Computed values

According to PBE, the (0001) surface plane of GeMgO<sub>3</sub> ilmenite (13.9 Å film) has a conduction band minimum below the vacuum level of 2.15 eV.